* SeSiY₂ in I4₁/amd, tetragonal: r²SCAN crystal density 4.79 g/cm3, energy above the lowest-energy combination of other phases 11 meV atom⁻¹, cohesive energy 5.40 eV per atom, Fermi-level density of states 0.13 per eV per atom
* magnesium manganese nitride (MgMnN₂) in R-3m, rhombohedral: r²SCAN cell volume per atom 9 A^3/atom
* δ-CW: r2SCAN, intrinsic part, bands filled at 300 K σ_SH (r2SCAN) -42 ħ/e S/cm, collinear spin Hall conductivity from r2SCAN with spins parallel to the spin current 201 ħ/e S/cm
* Cs2MnSnTe4 in Fddd: HSE06 theoretical E_g (direct) 1.67 eV